Computed values

r2SCAN+rVV10 run on (101) face of low cristobalite (SiO2) bearing 4.9 F atoms per nm², etch step (*O)3SiF + CF3(g) → (*O)2SiF(CF3) + *O• (CF3• breaking the Si-O back bond, from the Si side), A_cell = 1.63 nm² finished: ZPE correction to Ea (adsorbed state → TS) = -0.04 eV, ZPE correction to the transition-state energy relative to the separated reactants = -0.03 eV, ΔZPE_ads (before reaction) = 0.01 eV, zero-point energy correction to the reaction energy relative to the separated reactants = -0.01 eV